With r2SCAN meta-GGA, we obtain for a tetragonal intermetallic BaAgTl$_{3}$(112) slab (No. 107) an adsorption energy of intact H$_{2}$ (r²SCAN) of -0.08 eV.